AlMnPtRh [F-43m, #216], (110) slab, 6.4 Å slab by HLE17 => density of states within about 0.2 eV of the Fermi energy 0.337 states/eV per atom, spin polarization near E_F -12.79 %, maximum site-projected spin moment 4.328 μ_B
pyrite-type FeTe₂, (001) slab, 6.2 Å slab by LDA => EA 4.7 eV
Ga2Al4P3As3 [P3m1] by HSE06 => computed largest gap near E_F 1.963 eV, computed ε(lowest unoccupied) − ε(highest occupied) 1.963 eV
B₄CoNi₃ [Pm, #6] by r²SCAN => ΔH_f -0.2 eV/atom
Sc2In2GaN5 [Immm] by LDA => computed largest gap near E_F 0.832 eV, computed ε(lowest unoccupied) − ε(highest occupied) 0.832 eV
CaO₅V₂ [Pmmn, #59], indium on the calcium site, 1/4 substitution by SOGGA (remark: doubtful) => total spin moment m_s of the cell 0.012 μ_B, maximum site-projected spin moment 0.883 μ_B
Si₂Ta [P3₁12, #151], palladium on the tantalum site, 1/9 substitution by PBEsol => density of states within about 0.4 eV of the Fermi energy 0.304 states/eV per atom
HgMg₂S₄Zn [R3m, #160] by HSE06 => lattice constant a 4.003 angstrom, unit cell dimension c 39.40 angstrom
Hf3Au2CuAl3 [P-62m], (10-10) surface, 11.6 Å film by r²SCAN => avg. NN distance r_NN 2.615 angstrom, film thickness (nucleus to nucleus) 10.05 angstrom, shortest interatomic distance 2.526 angstrom
Al₃Ga₂InP₆ [P3m1, #156], neutral vacant gallium site (site 2 of 2), 48-site supercell by r²SCAN => avg. 1NN radial relaxation around the defect (+ outward, − inward) -0.003 angstrom, maximum atomic displacement in the host lattice 0.056 angstrom
NiRh₅Ta₂ [Pbam, #55] by vdW-DF2 => density of states within about 0.4 eV of the Fermi energy 0.654 states/eV per atom
AuCuSn3 [P-1], neutral Sn vacancy (5-fold site), 30-atom cell, from the pure elements by PBEsol (remark: doubtful) => E_form 0.8 eV